{"compound": "dissociation of gaseous TaClBr₃⁺ into TaClBr₂ and Br⁺", "method": "ωB97M-V//ωB97X-D3(BJ)", "remark": "not checked against measurements; a ground state's spin is unsure", "dissociation energy D_0 [eV]": 8.30}
{"compound": "reaction 3 MoCl4(g) + SiCl4(g) + 8 H2(g) → Mo3Si(s) + 16 HCl(g)", "method": "r2SCAN+rVV10//rev-vdW-DF2", "remark": "this method missed its lab check, putting depositions too far uphill", "E_elec(products) − E_elec(reactants) [eV]": 4.27, "Gibbs reaction energy at 200 °C, all gases at 1 bar each [eV]": 1.78, "Gibbs reaction energy at 300 °C, all gases at 1 bar each [eV]": 1.25, "Gibbs reaction energy at 400 °C, all gases at 1 bar each [eV]": 0.73}
{"compound": "bare Cu(100) surface", "system": "ordered monolayer of the thiol C18H38S (R-SH → RS* + ½ H2, R = octadecyl), Γ = 4.51 molecules nm⁻², 2/cell", "method": "rev-vdW-DF2", "remark": "not checked against measurements; without the metal adatoms that real thiolates bind", "per-molecule reaction energy ΔEr (from the uncoated surface and gaseous reactant, ΔEr < 0 favorable) [eV]": -2.89, "reaction energy per unit area relative to the uncoated surface and gas-phase molecules (negative = favorable) [eV/nm²]": -13.0}
{"compound": "H interstitial near the amorphous HfO₂/amorphous InGaZnO₄ interface", "system": "on the a-InGaZnO₄ side, 1.0 Å from interface 1, bonds: 1 O at charge +1, 1 In and 1 Zn at charge -1", "method": "HSE06 hybrid DFT", "remark": "one site in one model", "total spin magnetisation in charge state -1 [μB]": 0.00, "length of the shortest bond formed by the H atom, with Zn, charge state -1 [Å]": 1.723, "intrinsic atomic orbital (IAO) partial charge of H in charge state -1 [e]": -0.34}
{"compound": "sulfur at the coincidence-lattice interface of molybdenum (110) with the (0001) face of β-phase Si₃N₄", "system": "1 solute per 1.05 nm², 15:2 surface unit cell match, twist angle 19.5°, Si₃N₄ strain 3.6% and 1.5%", "method": "RPBE", "remark": "the same calculation in r2SCAN missed its lab check; an idealized interface, with no sites tried inside the Si3N4; the fracture surfaces are metastable", "solute-induced change in the work of separation per solute atom in the Rice-Wang model, solute on the Mo side after fracture (negative = embrittling) [eV]": -1.97}
{"compound": "surface reaction CH₃CH_ads → CH₃C_ads + H_ads on TiN(100), N/Ti termination", "method": "optB88-vdW//rev-vdW-DF2", "remark": "the same calculation in rev-vdW-DF2 missed its lab check", "barrier height from the adsorbed reactant to the transition state [eV]": 0.99}
{"compound": "H_i in a-In-Ga-Zn-O (In:Ga:Zn = 2:3:1)", "system": "realization no. 4 of the 174-atom cell, electron chemical potential at the CBM, atomic reference ½H₂", "method": "r2SCAN meta-GGA", "remark": "a learned potential made the glass; not checked against measurements; includes a lasting rearrangement of the glass", "lowest formation energy over all sites for a hydroxyl next to two trapped electrons at charge -1 [eV]": 0.13}
{"compound": "cubic SiC", "space_group": "F4̄3m", "system": "(111) surface plane, slab thickness 20.1 Å, 1×1 cell, relaxed, interplanar spacing at the cleavage plane 1.89 Å, terminations Si and C, C side, C site at depth 2.36 Å from the outermost atom", "method": "r2SCAN meta-GGA", "remark": "may depend on the slab's thickness", "z − z_bulk (z along the outward surface normal) [Å]": -0.01, "lateral displacement relative to the bulk-terminated position [Å]": 0.00, "Bader charge [e]": -2.67, "shortest carbon-silicon distance [Å]": 1.879, "magnetic moment on the atom [μB]": 0.10}
{"compound": "aqueous conversion of [Fe(C2H4O7P2)(H2O)4]²⁻ (octahedral, quintet, ligand bound by 2 phosphoryl O, protonated at alcohol O) to [Fe(C2H5O7P2)(OH)(H2O)2]²⁻ (trigonal bipyramidal, quintet, ligand bound by 2 phosphoryl O, protonated at alcohol O and phosphoryl O)", "system": "balanced by liquid water; ligand, in any protonation state: 1-hydroxyethane-1,1-diphosphonate", "method": "r2SCAN-D4/SMD//B3LYP-D4 with no outer waters", "remark": "not checked against measurements", "change in standard Gibbs free energy at 25 °C [kJ mol⁻¹]": 5.9}
{"compound": "amorphous multicomponent oxide with In, Ga and Zn cations in a mole ratio of 1:3:2", "system": "O atom (of a hydroxyl; neighbours Ga at 1.85 Å (which has 4 O), Zn at 2.00 Å (3 O); H at 0.983 Å; 0.98 Å from the defect) at interstitial H (charge -1; as a hydroxyl; nearest metals Ga at 2.5 Å, Zn at 2.5 Å, Ga at 2.6 Å, In at 3.0 Å and Zn at 3.4 Å)", "method": "HSE06 on r2SCAN geometries", "remark": "such values missed their lab check; a learned potential made the glass; metals trap two of the electrons, and in HSE06 such forms are almost never as stable as charge +1", "¹⁷O quadrupolar coupling constant C_Q [MHz]": -6.33, "asymmetry ηQ of the quadrupole coupling tensor": 0.86}
{"compound": "hexagonal Mg", "space_group": "P6₃/mmc", "system": "(0001) I1 intrinsic stacking fault", "method": "RPBE on r2SCAN geometries", "remark": "not checked against measurements", "fault energy per unit area [mJ/m²]": 16.7}
{"compound": "cubic W", "space_group": "Im3̄m", "system": "impurity-diffusion jump of one iron atom into a neighboring tungsten vacancy, hop length 2.74 Å, hop vector (0.5, 0.5, 0.5) in units of the lattice vectors a, b, c", "method": "RPBE + a wind-force scattering model", "remark": "the same calculation in r2SCAN missed its lab check; its sign is often wrong in transition metals", "wind effective valence times resistivity, K, with the current parallel to the atomic jump (negative sign for a wind force along the electron flow) [μΩ·cm]": -77}
{"compound": "reaction Ta(N(CH3)2)(NH)* + H* → Ta(NH)* + HN(CH3)2* on N-terminated ε-TaN(10-11)", "method": "rev-vdW-DF2", "remark": "this method puts whole depositions too far uphill", "reaction energy with each species adsorbed separately [eV]": 1.04}
{"compound": "single Ir adatom on Ta(110) with both in-plane lattice constants reduced by 1.5%", "method": "transition-state theory on PBEsol with r2SCAN+rVV10's prefactor", "remark": "not checked against measurements", "rate constant k_hop(25 °C) per path, easiest direction [s⁻¹]": 0.33, "rate constant k_hop(100 °C) per path, easiest direction [s⁻¹]": 110, "rate constant k_hop(250 °C) per path, easiest direction [s⁻¹]": 85000, "rate constant k_hop(400 °C) per path, easiest direction [s⁻¹]": 3.4e+06}
{"compound": "monoclinic (P21/c) Hf0.5Zr0.5O2 with La on 3.12% of the cation sites, Y on 3.12% of the cation sites and compensating vacancies on 1.56% of the O sites", "system": "stress-free, one quasi-random Hf15Zr15LaYO63 cell", "method": "HSE06 on r2SCAN+rVV10 geometries", "remark": "not checked against measurements", "shift of the highest occupied level from its position in the polar Pca2_1 phase, using anion alignment [eV]": 0.03, "ΔE_CBM vs polar Pca21 phase (anion alignment) [eV]": 0.14}
{"compound": "gas-phase dissociative ionization e⁻ + 1-C6H12 → CH3CH2CH2CHCHCH2⁺ + H + 2 e⁻", "system": "parent molecule: 1-hexene", "method": "ωB97M-V//ωB97X-D3(BJ)", "thermochemical threshold Eth(0 K) [eV]": 10.75}
{"compound": "monoclinic Ga₂O₃", "system": "Fe incorporated on the Ga sublattice (Fe_Ga), q = +1, S = 2, 6-coordinate Ga site, mean Ga–O distance 2.00 Å, near-C1 symmetry", "method": "DD-PBE0 on HSE06 geometries", "remark": "the ground state is unsure", "net spin magnetization summed over all Fe sites [electrons]": 3.66, "net spin magnetization summed over all Ga sites [electrons]": 0.04, "net spin magnetization summed over all O sites [electrons]": 0.30}
{"compound": "Ti_Si in WSi₂(112) (tetragonal phase, Si termination, depth 2.5 Å)", "method": "rev-vdW-DF2", "height h of Ti above the top atoms of the bare surface [Å]": -2.46, "off-centre displacement of the titanium atom [Å]": 0.09, "distance from the titanium atom to its nearest silicon neighbor [Å]": 2.61, "distance from the titanium atom to its nearest tungsten neighbor [Å]": 2.64, "Ti Bader charge [e]": 1.14, "maximum relaxation distance of any host atom [Å]": 0.40}
{"compound": "product-side complex in the gas-phase protolytic ligand exchange SiH₃N(CH₃)₂ + HCOOH → SiH₃OCHO + HN(CH₃)₂", "system": "spin multiplicity 1", "method": "ωB97X-D3(BJ)", "d(H–N) for the bond formed by the reaction [Å]": 1.02, "Mayer bond index of the H-N bond that the reaction creates": 0.95}
{"compound": "wet-etch step in which aqueous F⁻ with NH₄⁺ cleaves the Si-Si bond of Si(SiH₃)(OH)₂-SiH₃ (cluster model of Si)", "system": "reactants plus 3 explicit H2O, preformed etchant complex conc. 1 M, associative mechanism", "method": "LC-ωPBE-D3(BJ)/SMD//B3LYP-D4", "remark": "this method missed its lab check", "Gibbs free energy of the product complex relative to the separated reactants at 25 °C [kJ mol⁻¹]": -75.1}
{"compound": "fluorinated rutile TiO2(110), with 5.2 terminal F and 5.2 bridging F per nm²", "system": "etch step *TiF + HCl(g) → *TiF-Cl + H (on 1 F) (HCl splitting its H-Cl bond), 1.15 nm² cell", "method": "r2SCAN+rVV10", "remark": "sensitive to the slab's thickness; the path only exchanges a proton, and ends with the molecule whole; the surface is metastable, as it has a lower form", "QTAIM charge of the reacting Ti atom in the transition state [e]": 2.35, "QTAIM charge of the reacting O atom in the transition state [e]": -1.17, "QTAIM charge of the reacting Cl atom in the transition state [e]": -0.50, "QTAIM charge of the reacting H atom in the transition state [e]": 0.57}
{"compound": "freestanding (010)-oriented antipolar Pbca Hf₀.₅Zr₀.₅O₂ thin film with a thickness of 6 cation layers", "system": "indexed with a = 10.0 Å, b = 5.2 Å, c = 5.1 Å, alternating Hf/Zr planes, +3% in-plane biaxial strain, unpassivated", "method": "r2SCAN+rVV10", "remark": "not checked against measurements; it may have no barrier to the lower form; only metastable; the k-mesh can miss a band edge", "ionization energy of the surface with the higher vacuum level [eV]": 8.24, "ionization energy (IE) on the side with the lower vacuum energy [eV]": 7.83, "higher-vacuum-level-side electron affinity [eV]": 4.49, "electron affinity relative to the lower of the film's two vacuum levels [eV]": 4.08, "calculated electronic band gap (counting any surface states) [eV]": 3.75}
{"compound": "SnF₄(001)", "system": "reaction Sn(py)* + 4 F* → Sn vacancy + SnF4(py)(g) (py = pyridine) at a top Sn atom (originally bonded to 6 F), lateral cell area of 1.65 nm²", "method": "RPBE//r2SCAN+rVV10", "remark": "not checked against measurements", "etch product desorption energy [eV]": 1.87}
{"compound": "a-Al₂O₃ with an OH site density of 7.2 sites/nm²", "system": "reaction O-H* + Mo(PhEt)2 → O-Mo(PhEt)(PhEt·H)* (Mo(PhEt)2 = bis(ethylbenzene)molybdenum) at a full inhibitor layer of butylphosphonic acid (bound by BuPO3H2 + OH* → PC4H10O3* + H2O; 5.4 per nm²), less one molecule per cell,, lateral cell area 1.11 nm², under 10 Pa of gas", "method": "transition-state theory on HSE06-D3(BJ)//r2SCAN+rVV10", "remark": "not checked against measurements; crowded by its periodic images; from a constrained structure, not a true saddle; one patch of a glass that a learned potential made; the final products' energy is unknown; the reference layer relaxed to a lower form; the slab has a lower form; with estimated vibrations", "log10(net TOF / s⁻¹) at 150 °C, without competing reactions": -97.7, "log10(net TOF / s⁻¹) at 250 °C, without competing reactions": -79.5, "log10(net TOF / s⁻¹) at 350 °C, without competing reactions": -67.1}